First-principles data

r2SCAN predicts that the (110) surface of MgZn4O5 (I4/mmm) (6.4 Å film) has an ionization energy of 5.07 eV.